Computed values

Calculations on gaseous InH3(PMe3) (name: trihydrido(trimethylphosphine)indium) with G0W0@ωB97X-D3(BJ)//ωB97X-D3(BJ) yield a negative of the energy of occupied level 1 relative to vacuum, counted from the highest, degenerate levels grouped of 9.4 eV.